| compound | symmetry | system | functional | result |
|---|---|---|---|---|
| ordered CdSe0.5Te0.5 | R3m | +2.4% biaxial strain in the (0001) plane, other dimensions held | PET-OMat-S+D3(BJ) (machine-learned potential) | elastic strain energy 10.76 meV/atom; avg. in-plane stress (+ = tension) 2.173 GPa |
| orthorhombic lanthanum scandium oxide | Pnma | -2% biaxial strain in the (001) plane | GGA-PBEsol | directionally averaged hole effective mass (harmonic mean) 0.967 m0; elastic strain energy 9.404 meV/atom; avg. in-plane stress (+ = tension) -5.640 GPa |